{"compound": "Li2RuBr6", "space_group": "P-31m", "system": "sheet, 2 layers", "method": "r2SCAN+D3(BJ)", "electron affinity [eV]": 6.3}
{"compound": "PbK2SSe", "space_group": "P21/m", "system": "(010) surface plane, 10.8 Å film", "method": "optB88-vdW", "electron affinity [eV]": 2.3}
{"compound": "Ga3In3S2Te4", "space_group": "Cm", "system": "isolated sheet, 1 layer", "method": "MS-PBEl", "electron affinity [eV]": 3.8}
{"compound": "Gd2OS2", "space_group": "P21/c", "system": "(110) surface plane, 10.6 Å film", "method": "HISS", "electron affinity [eV]": 2.3}
{"compound": "wurtzite BP", "system": "(10-10) surface plane, 11.0 Å film", "method": "r2SCAN+D4", "electron affinity [eV]": 4.4}
{"compound": "SnMg3Se4", "space_group": "I-42m", "system": "(100) surface plane, 12.3 Å film", "method": "r²SCAN", "electron affinity [eV]": 5.3}
{"compound": "Al3In2P4Sb", "space_group": "R3m", "system": "(11-20) surface plane, 8.2 Å film", "method": "r²SCAN", "electron affinity [eV]": 4.0}
{"compound": "CdI2", "system": "iodine-site tellurium in a sheet, 1 in 24", "method": "HISS", "electron affinity [eV]": 6.1}
{"compound": "HgCdSSe", "space_group": "P3m1", "system": "(11-20) surface plane, 6.3 Å film", "method": "LDA", "electron affinity [eV]": 4.4}
{"compound": "Sr5BaO6", "space_group": "C2/m", "system": "(010) surface plane, 11.0 Å film", "method": "HSE06", "electron affinity [eV]": 1.1}
{"compound": "NiIrSr2O6", "space_group": "I4/m", "system": "(100) surface plane, 10.9 Å film", "method": "HSE06", "electron affinity [eV]": 4.4}
{"compound": "Al2Ca3O6", "space_group": "I4/mmm", "system": "(101) surface plane, 10.8 Å film", "method": "WC", "electron affinity [eV]": 2.0}
{"compound": "TaBiO4", "space_group": "Cm", "system": "(010) surface plane, 3.9 Å film", "method": "HISS", "electron affinity [eV]": 2.9}
{"compound": "M-type GdTaO4", "space_group": "C2/c", "system": "(010) surface, 5.5 Å film", "method": "GGA-PBEsol", "electron affinity [eV]": 4.4}
{"compound": "GaInPSb", "space_group": "Pmm2", "system": "(100) surface plane, 14.7 Å film", "method": "GGA-PBEsol", "electron affinity [eV]": 4.3}
{"compound": "In8TeS2Se5", "space_group": "Pm", "system": "isolated sheet, 2 layers", "method": "LDA", "remark": "doubtful", "electron affinity [eV]": 4.8}
{"compound": "In2TeSe", "space_group": "P-3m1", "system": "isolated sheet, 1 layer", "method": "LDA", "remark": "doubtful", "electron affinity [eV]": 4.4}
{"compound": "HfS2Cl2", "system": "isolated sheet", "method": "HSE06", "electron affinity [eV]": 3.9}
{"compound": "BaBi2O4", "space_group": "R-3m", "system": "sheet, 3 layers", "method": "r2SCAN+D3(BJ)", "electron affinity [eV]": 2.1}
{"compound": "BiSrO2Cl", "space_group": "P21/m", "system": "(010) surface plane, 6.3 Å film", "method": "TM", "electron affinity [eV]": 1.9}
{"compound": "Ga3In5Te2Se6", "space_group": "Cm", "system": "isolated sheet, 2 layers", "method": "r2SCAN+D3(BJ)", "remark": "doubtful", "electron affinity [eV]": 4.2}
{"compound": "PtSSe", "space_group": "P-3m1", "system": "isolated sheet, 4 layers", "method": "HSE06+D3(BJ)", "remark": "doubtful: this k-mesh is coarse for a metal", "electron affinity [eV]": 4.0}
{"compound": "HgGeSe", "space_group": "P3m1", "system": "(11-20) surface plane, 3.9 Å film", "method": "r²SCAN", "electron affinity [eV]": 3.8}
{"compound": "Al3Ga2InP6", "space_group": "C2", "system": "(100) surface plane, 5.9 Å film", "method": "LDA", "electron affinity [eV]": 5.2}